Crystal & Case & Theory & sum of the net atomic Bader charges over the adsorbate [e] & Work function shift upon adsorption [eV] \\
\hline
CO2 on O-precovered Ir(111) (quarter monolayer, fcc hollows, 2×2 periodicity) & adsorbed as the whole molecule, 0.98 per square nanometre & r²SCAN+rVV10 & 0.00 & -0.24 \\